Relaxed structures from a DFT study of these cases, among others:
- a bilayer of GaSe-type GaInS2 (S-Ga-In-S from the bottom) on GaSe-type GaInS2 (S-In-Ga-S from the bottom) in AbbA BaaB stacking; sites lettered from the bottom, anions in capitals
- a bilayer of GaSe-type GaInS2 (S-Ga-In-S from the bottom) on GaSe-type GaInS2 (S-In-Ga-S from the bottom) in AbbA CbbC stacking; sites lettered from the bottom, anions in capitals
- a bilayer of GaSe-type GaInS2 (S-Ga-In-S from the bottom) on GaSe-type GaInS2 (S-In-Ga-S from the bottom) midway between AbbA BaaB and AbbA CbbC stacking; sites lettered from the bottom, anions in capitals
- a bilayer of GaSe-type GaInS2 (S-Ga-In-S from the bottom) on GaSe-type GaInS2 (S-In-Ga-S from the bottom) in AbbA AccA stacking; sites lettered from the bottom, anions in capitals
- a bilayer of GaSe-type GaInS2 (S-Ga-In-S from the bottom) on GaSe-type GaInS2 (S-In-Ga-S from the bottom) sliding from AbbA BaaB to AbbA CbbC stacking; sites lettered from the bottom, anions in capitals
- a bilayer of GaSe-type GaInS2 (S-Ga-In-S from the bottom) on GaSe-type GaInS2 (S-In-Ga-S from the bottom) with its upper layer shifted 1/6 of the cell's long diagonal from AbbA AccA stacking; sites lettered from the bottom, anions in capitals
- a bilayer of GaSe-type GaInS2 (S-Ga-In-S from the bottom) on GaSe-type GaInS2 (S-In-Ga-S from the bottom) with its upper layer shifted 5/12 of the cell's long diagonal from AbbA AccA stacking; sites lettered from the bottom, anions in capitals
- a bilayer of GaSe-type GaInS2 (S-Ga-In-S from the bottom) on GaSe-type GaInS2 (S-In-Ga-S from the bottom) with its upper layer shifted 7/12 of the cell's long diagonal from AbbA AccA stacking; sites lettered from the bottom, anions in capitals

They can include metastable forms, forms that only their symmetry keeps from distorting, and reference structures, such as a clean host or a free molecule. Many lattices were held, and may come from another functional.

A free-standing sheet (2 Ga, 2 In and 4 S atoms), relaxed in r2SCAN+rVV10:
8
Lattice="3.2124 -1.8547 0 3.2124 1.8547 0 0 0 28" pbc="T T F"
S 0 0 7.177
In 2.142 0 8.441
Ga 2.142 0 11.06
S 0 0 12.083
S 0 0 15.917
Ga 4.283 0 16.94
In 4.283 0 19.559
S 0 0 20.823

A free-standing sheet (2 Ga, 2 In and 4 S atoms), relaxed in r2SCAN+rVV10 with the layers' lateral shift held:
8
Lattice="3.2124 -1.8547 0 3.2124 1.8547 0 0 0 28" pbc="T T F"
S 0.016 0 7.332
In 2.158 0 8.597
Ga 2.128 0 11.215
S 6.407 0 12.237
S 1.089 0 15.763
Ga 5.368 0 16.785
In 5.338 0 19.403
S 1.055 0 20.668

A free-standing sheet (2 Ga, 2 In and 4 S atoms), relaxed in r2SCAN+rVV10:
8
Lattice="3.2124 -1.8547 0 3.2124 1.8547 0 0 0 28" pbc="T T F"
S 0 0 7.519
In 2.142 0 8.783
Ga 2.142 0 11.402
S 0 0 12.423
S 2.142 0 15.577
Ga 0 0 16.598
In 0 0 19.217
S 2.142 0 20.481

A free-standing sheet (2 Ga, 2 In and 4 S atoms), relaxed in r2SCAN+rVV10 with the layers' lateral shift held:
8
Lattice="3.2124 -1.8547 0 3.2124 1.8547 0 0 0 28" pbc="T T F"
S 6.416 0 7.49
In 2.133 0 8.754
Ga 2.151 0 11.373
S 0.009 0 12.394
S 2.668 0 15.606
Ga 0.526 0 16.627
In 0.544 0 19.246
S 2.686 0 20.51

A free-standing sheet (2 Ga, 2 In and 4 S atoms), relaxed in r2SCAN+rVV10 with the layers' lateral shift held:
8
Lattice="3.2124 -1.8547 0 3.2124 1.8547 0 0 0 28" pbc="T T F"
S 6.422 0 7.465
In 2.139 0 8.73
Ga 2.145 0 11.349
S 0.001 0 12.37
S 3.211 0 15.63
Ga 1.067 0 16.651
In 1.073 0 19.27
S 3.215 0 20.535

A free-standing sheet (2 Ga, 2 In and 4 S atoms), relaxed in r2SCAN+rVV10 with the layers' lateral shift held:
8
Lattice="3.2124 -1.8547 0 3.2124 1.8547 0 0 0 28" pbc="T T F"
S 0.005 0 7.503
In 2.147 0 8.767
Ga 2.138 0 11.386
S 6.418 0 12.408
S 3.755 0 15.592
Ga 1.61 0 16.614
In 1.601 0 19.233
S 3.743 0 20.497

A free-standing sheet (2 Ga, 2 In and 4 S atoms), relaxed in r2SCAN+rVV10:
8
Lattice="3.2124 -1.8547 0 3.2124 1.8547 0 0 0 28" pbc="T T F"
S 0 0 7.55
In 2.142 0 8.815
Ga 2.142 0 11.434
S 0 0 12.454
S 4.283 0 15.546
Ga 2.142 0 16.566
In 2.142 0 19.185
S 4.283 0 20.45

A free-standing sheet (2 Ga, 2 In and 4 S atoms), relaxed in r2SCAN+rVV10 with the layers' lateral shift held:
8
Lattice="3.2124 -1.8547 0 3.2124 1.8547 0 0 0 28" pbc="T T F"
S 6.411 0 7.325
In 2.127 0 8.59
Ga 2.154 0 11.208
S 0.017 0 12.231
S 5.337 0 15.769
Ga 3.2 0 16.792
In 3.227 0 19.41
S 5.368 0 20.675

A free-standing sheet (2 Ga, 2 In and 4 S atoms), relaxed in rev-vdW-DF2:
8
Lattice="3.2338 -1.867 0 3.2338 1.867 0 0 0 28" pbc="T T F"
S 0 0 7.175
In 2.156 0 8.454
Ga 2.156 0 11.088
S 0 0 12.13
S 0 0 15.87
Ga 4.312 0 16.912
In 4.312 0 19.546
S 0 0 20.825

A free-standing sheet (2 Ga, 2 In and 4 S atoms), relaxed in rev-vdW-DF2 with the layers' lateral shift held:
8
Lattice="3.2338 -1.867 0 3.2338 1.867 0 0 0 28" pbc="T T F"
S 0.018 0 7.317
In 2.173 0 8.596
Ga 2.14 0 11.229
S 6.448 0 12.271
S 1.098 0 15.729
Ga 5.405 0 16.771
In 5.372 0 19.404
S 1.06 0 20.683

A free-standing sheet (2 Ga, 2 In and 4 S atoms), relaxed in rev-vdW-DF2:
8
Lattice="3.2338 -1.867 0 3.2338 1.867 0 0 0 28" pbc="T T F"
S 0 0 7.492
In 2.156 0 8.771
Ga 2.156 0 11.405
S 0 0 12.445
S 2.156 0 15.555
Ga 0 0 16.595
In 0 0 19.229
S 2.156 0 20.508

A free-standing sheet (2 Ga, 2 In and 4 S atoms), relaxed in rev-vdW-DF2 with the layers' lateral shift held:
8
Lattice="3.2338 -1.867 0 3.2338 1.867 0 0 0 28" pbc="T T F"
S 6.459 0 7.466
In 2.147 0 8.745
Ga 2.164 0 11.379
S 0.008 0 12.42
S 2.686 0 15.58
Ga 0.531 0 16.621
In 0.547 0 19.255
S 2.703 0 20.534

A free-standing sheet (2 Ga, 2 In and 4 S atoms), relaxed in rev-vdW-DF2 with the layers' lateral shift held:
8
Lattice="3.2338 -1.867 0 3.2338 1.867 0 0 0 28" pbc="T T F"
S 6.466 0 7.455
In 2.155 0 8.734
Ga 2.159 0 11.367
S 0 0 12.408
S 3.234 0 15.592
Ga 1.075 0 16.633
In 1.079 0 19.266
S 3.235 0 20.545

A free-standing sheet (2 Ga, 2 In and 4 S atoms), relaxed in rev-vdW-DF2 with the layers' lateral shift held:
8
Lattice="3.2338 -1.867 0 3.2338 1.867 0 0 0 28" pbc="T T F"
S 0.007 0 7.494
In 2.163 0 8.773
Ga 2.151 0 11.407
S 6.458 0 12.448
S 3.783 0 15.552
Ga 1.621 0 16.593
In 1.61 0 19.227
S 3.766 0 20.506

A free-standing sheet (2 Ga, 2 In and 4 S atoms), relaxed in rev-vdW-DF2:
8
Lattice="3.2338 -1.867 0 3.2338 1.867 0 0 0 28" pbc="T T F"
S 0 0 7.541
In 2.156 0 8.82
Ga 2.156 0 11.454
S 0 0 12.495
S 4.312 0 15.505
Ga 2.156 0 16.546
In 2.156 0 19.18
S 4.312 0 20.459

A free-standing sheet (2 Ga, 2 In and 4 S atoms), relaxed in rev-vdW-DF2 with the layers' lateral shift held:
8
Lattice="3.2338 -1.867 0 3.2338 1.867 0 0 0 28" pbc="T T F"
S 6.451 0 7.32
In 2.14 0 8.599
Ga 2.169 0 11.233
S 0.019 0 12.274
S 5.37 0 15.726
Ga 3.22 0 16.767
In 3.25 0 19.401
S 5.406 0 20.68

A free-standing sheet (2 Ga, 2 In and 4 S atoms), relaxed in optB86b-vdW:
8
Lattice="3.2249 -1.8619 0 3.2249 1.8619 0 0 0 28" pbc="T T F"
S 0 0 7.176
In 2.15 0 8.46
Ga 2.15 0 11.088
S 0 0 12.133
S 0 0 15.867
Ga 4.3 0 16.912
In 4.3 0 19.54
S 0 0 20.824

A free-standing sheet (2 Ga, 2 In and 4 S atoms), relaxed in optB86b-vdW with the layers' lateral shift held:
8
Lattice="3.2249 -1.8619 0 3.2249 1.8619 0 0 0 28" pbc="T T F"
S 0.019 0 7.317
In 2.168 0 8.601
Ga 2.134 0 11.23
S 6.429 0 12.274
S 1.096 0 15.726
Ga 5.391 0 16.77
In 5.357 0 19.399
S 1.056 0 20.683

A free-standing sheet (2 Ga, 2 In and 4 S atoms), relaxed in optB86b-vdW:
8
Lattice="3.2249 -1.8619 0 3.2249 1.8619 0 0 0 28" pbc="T T F"
S 0 0 7.492
In 2.15 0 8.776
Ga 2.15 0 11.405
S 0 0 12.448
S 2.15 0 15.552
Ga 0 0 16.595
In 0 0 19.224
S 2.15 0 20.508

A free-standing sheet (2 Ga, 2 In and 4 S atoms), relaxed in optB86b-vdW with the layers' lateral shift held:
8
Lattice="3.2249 -1.8619 0 3.2249 1.8619 0 0 0 28" pbc="T T F"
S 6.441 0 7.465
In 2.141 0 8.749
Ga 2.158 0 11.378
S 0.009 0 12.421
S 2.679 0 15.579
Ga 0.529 0 16.622
In 0.546 0 19.251
S 2.696 0 20.535

A free-standing sheet (2 Ga, 2 In and 4 S atoms), relaxed in optB86b-vdW with the layers' lateral shift held:
8
Lattice="3.2249 -1.8619 0 3.2249 1.8619 0 0 0 28" pbc="T T F"
S 6.449 0 7.452
In 2.149 0 8.736
Ga 2.153 0 11.366
S 0 0 12.409
S 3.225 0 15.591
Ga 1.072 0 16.634
In 1.076 0 19.264
S 3.226 0 20.548

A free-standing sheet (2 Ga, 2 In and 4 S atoms), relaxed in optB86b-vdW with the layers' lateral shift held:
8
Lattice="3.2249 -1.8619 0 3.2249 1.8619 0 0 0 28" pbc="T T F"
S 0.008 0 7.491
In 2.158 0 8.776
Ga 2.145 0 11.405
S 6.44 0 12.448
S 3.773 0 15.552
Ga 1.617 0 16.595
In 1.605 0 19.224
S 3.755 0 20.509

A free-standing sheet (2 Ga, 2 In and 4 S atoms), relaxed in optB86b-vdW:
8
Lattice="3.2249 -1.8619 0 3.2249 1.8619 0 0 0 28" pbc="T T F"
S 0 0 7.537
In 2.15 0 8.822
Ga 2.15 0 11.451
S 0 0 12.494
S 4.3 0 15.506
Ga 2.15 0 16.549
In 2.15 0 19.178
S 4.3 0 20.463

A free-standing sheet (2 Ga, 2 In and 4 S atoms), relaxed in optB86b-vdW with the layers' lateral shift held:
8
Lattice="3.2249 -1.8619 0 3.2249 1.8619 0 0 0 28" pbc="T T F"
S 6.432 0 7.32
In 2.133 0 8.604
Ga 2.164 0 11.233
S 0.02 0 12.277
S 5.354 0 15.723
Ga 3.21 0 16.767
In 3.242 0 19.396
S 5.392 0 20.68

A free-standing sheet (2 Ga, 2 In and 4 S atoms), relaxed in LDA:
8
Lattice="3.17 -1.8302 0 3.17 1.8302 0 0 0 27" pbc="T T F"
S 0 0 6.756
In 2.113 0 8.027
Ga 2.113 0 10.608
S 0 0 11.638
S 0 0 15.362
Ga 4.227 0 16.392
In 4.227 0 18.973
S 0 0 20.244

A free-standing sheet (2 Ga, 2 In and 4 S atoms), relaxed in LDA with the layers' lateral shift held:
8
Lattice="3.17 -1.8302 0 3.17 1.8302 0 0 0 27" pbc="T T F"
S 0.012 0 6.912
In 2.125 0 8.182
Ga 2.103 0 10.764
S 6.327 0 11.794
S 1.07 0 15.206
Ga 5.294 0 16.236
In 5.272 0 18.818
S 1.045 0 20.088

A free-standing sheet (2 Ga, 2 In and 4 S atoms), relaxed in LDA:
8
Lattice="3.17 -1.8302 0 3.17 1.8302 0 0 0 27" pbc="T T F"
S 0 0 7.119
In 2.113 0 8.39
Ga 2.113 0 10.972
S 0 0 12.001
S 2.113 0 14.999
Ga 0 0 16.028
In 0 0 18.61
S 2.113 0 19.881

A free-standing sheet (2 Ga, 2 In and 4 S atoms), relaxed in LDA with the layers' lateral shift held:
8
Lattice="3.17 -1.8302 0 3.17 1.8302 0 0 0 27" pbc="T T F"
S 6.332 0 7.091
In 2.105 0 8.362
Ga 2.121 0 10.944
S 0.008 0 11.973
S 2.634 0 15.027
Ga 0.52 0 16.056
In 0.536 0 18.638
S 2.649 0 19.909

A free-standing sheet (2 Ga, 2 In and 4 S atoms), relaxed in LDA with the layers' lateral shift held:
8
Lattice="3.17 -1.8302 0 3.17 1.8302 0 0 0 27" pbc="T T F"
S 6.338 0 7.078
In 2.111 0 8.348
Ga 2.117 0 10.93
S 0.001 0 11.959
S 3.169 0 15.041
Ga 1.053 0 16.07
In 1.059 0 18.652
S 3.172 0 19.922

A free-standing sheet (2 Ga, 2 In and 4 S atoms), relaxed in LDA with the layers' lateral shift held:
8
Lattice="3.17 -1.8302 0 3.17 1.8302 0 0 0 27" pbc="T T F"
S 0.006 0 7.124
In 2.119 0 8.395
Ga 2.11 0 10.977
S 6.331 0 12.006
S 3.707 0 14.994
Ga 1.589 0 16.023
In 1.579 0 18.605
S 3.692 0 19.876

A free-standing sheet (2 Ga, 2 In and 4 S atoms), relaxed in LDA:
8
Lattice="3.17 -1.8302 0 3.17 1.8302 0 0 0 27" pbc="T T F"
S 0 0 7.186
In 2.113 0 8.457
Ga 2.113 0 11.039
S 0 0 12.068
S 4.227 0 14.932
Ga 2.113 0 15.961
In 2.113 0 18.543
S 4.227 0 19.814

A free-standing sheet (2 Ga, 2 In and 4 S atoms), relaxed in LDA with the layers' lateral shift held:
8
Lattice="3.17 -1.8302 0 3.17 1.8302 0 0 0 27" pbc="T T F"
S 6.33 0 6.913
In 2.103 0 8.184
Ga 2.122 0 10.765
S 0.012 0 11.795
S 5.271 0 15.205
Ga 3.162 0 16.235
In 3.18 0 18.816
S 5.294 0 20.087

A free-standing sheet (2 Ga, 2 In and 4 S atoms), relaxed in r2SCAN+rVV10 with the layers' lateral shift held:
8
Lattice="3.2124 -1.8547 0 3.2124 1.8547 0 0 0 28" pbc="T T F"
S 3.212 1.837 7.409
In 2.141 -0.018 8.674
Ga 2.143 0.015 11.292
S 3.213 -1.835 12.314
S 3.212 0.444 15.686
Ga 1.069 0.449 16.708
In 1.072 0.481 19.326
S 3.213 0.481 20.591
